Crystal & System & Theory & Remark & log₁₀ of the reaction probability per gas-surface collision at 300 °C, without blocking by the layer \\
\hline
surface reaction N$_{2}$(ad) → 2 N(ad) on Mo(110) with coadsorbed CN (5.3 nm⁻²) & surface cell area 1.12 nm² & harmonic transition-state theory on r2SCAN+rVV10//rev-vdW-DF2 & the same calculation in rev-vdW-DF2 missed its lab check on clean surfaces' barriers; the layer rearranges into a higher form than its reference, and a lower one may exist; any barrier to entering the layer is left out & -3.4 \\